Computed values

DFT-LDA predicts that tetragonal (P42/nmc) Hf0.5Zr0.5O2 with Ba on 3.12% of the cation sites and compensating vacancies on 1.56% of the O sites (clamped to the polar phase's (001) plane at +2% biaxial strain, in its own lowest orientation, one quasi-random Zr16Hf15BaO63 cell) (remark: the same calculation in r2SCAN+rVV10 missed its lab check; the tetragonal cell is distorted, and is tetragonal only on average) has an average low-frequency dielectric constant at constant strain of 41.7, an out-of-plane static dielectric constant (constant strain, c axis in plane) of 48.2, a smallest principal static relative permittivity, strain-clamped of 24.3, an ε2^S (static, ε1^S ≤ ε2^S ≤ ε3^S, principal values) of 43.3 and a largest principal low-frequency dielectric constant, clamped (fixed strain) of 57.4.
GGA-PBEsol predicts that polar orthorhombic (Pca21) Hf0.5Zr0.5O2 with Ti on 6.25% of the cation sites ((111) epitaxial film, -3% biaxial strain, alloy modeled by one Hf15Zr15Ti2O64 SQS) (remark: not checked against measurements) has an average low-frequency dielectric constant at constant strain of 24.2, a static relative permittivity εr along the film normal at constant strain of 26.6, a one third of the trace of the optical dielectric tensor of 5.49, a static dielectric constant along the long a axis at fixed strain of 21.1, a static dielectric tensor component ε22 at constant strain of 25.9 and a static dielectric constant along the polar c axis at fixed strain of 25.6.
r2SCAN meta-GGA predicts that polar orthorhombic (Pca21) ZrO2 with Zn on 3.12% of the cation sites and compensating vacancies on 1.56% of the O sites ((001) film at 0% biaxial strain, one quasi-random Zr31ZnO63 cell) (remark: not checked against measurements) has an average low-frequency dielectric constant at constant strain of 25.8, a static relative permittivity εr along the film normal at constant strain of 28.5, a one third of the trace of the optical dielectric tensor of 4.98, a static dielectric constant along the long a axis at fixed strain of 21.5, a static dielectric tensor component ε22 at constant strain of 27.4 and a static dielectric constant along the polar c axis at fixed strain of 28.5.
GGA-PBEsol gives polar Pca2₁ Hf0.5Zr0.5O2 containing Sr on 9.38% of cation sites together with compensating O-site vacancies on 4.69% of O sites (stress-free, Zr15Hf14Sr3O61 SQS supercell, one configuration) an average low-frequency dielectric constant at constant strain of 25.5, a static dielectric constant along the long a axis at fixed strain of 22.4, a static dielectric tensor component ε22 at constant strain of 26.0 and a static dielectric constant along the polar c axis at fixed strain of 28.1.